Calculated properties

crystal, symmetry, system, theory, remark, "equilibrium activation energy of diffusion by Sc vacancies, from its most stable site (Sc-rich) [eV]", "equilibrium activation energy of diffusion by Sc vacancies, from its most stable site (Al-rich) [eV]"
ScAl, Pm-3m, "dissolved K, rich limits set by the pure elements or spontaneous vacancies, ignoring other compounds", optB86b-vdW on r2SCAN geometries, the same calculation in r2SCAN missed its lab check; may not be converged with the cell's size; this route is in doubt, 2.80, 1.85